DFT results

calcium lanthanum gallium sulfide CaLaGaS4 (space group No. 11) | HSE06 | volume 23.6 Å³ per atom
intermetallic Ni8In (space group No. 139) | r²SCAN | volume 11.5 Å³ per atom
intermetallic Cu4In3Sn3Bi2 (space group No. 8) | r²SCAN | volume 22.7 Å³ per atom
rubidium manganese mercury chloride Rb2MnHgCl6 (space group No. 148) | r²SCAN (remark: not the ground state) | volume 27.3 Å³ per atom
As1 La2 O2 P1 Pt2 (space group No. 99) | MACE-MPA-0 (machine-learned potential) | volume 18.0 Å³ per atom
PtAu (space group P4/nmm) | GGA-PBEsol | volume 16.0 Å³ per atom
intermetallic TiCoAl (space group No. 194) | r²SCAN | volume 13.4 Å³ per atom
intermetallic Ca2Ni2Zn (space group No. 71) | r²SCAN | volume 18.9 Å³ per atom